Calculated properties

LaLuInF7 (Amm2)
functional: r2SCAN
min. optical phonon freq. at Γ (imag. as negative): -65.52 cm⁻¹
direction-averaged optical dielectric constant: 2.540
direction-averaged n(0): 1.594

barium calcium oxide Ba2CaO3 (#15)
functional: r2SCAN+D4
low-frequency dielectric constant: 22